triclinic Li2La3CmSb2O12 (P1) was studied in r²SCAN, where its effective density of states at the valence band edge at 300 K equals 7.8e+20 per cm³, its spacing between the uppermost valence band and the next one of like spin equals 0.02 eV and its E_VBM − E_VBM(opposite spin) equals 0.52 eV.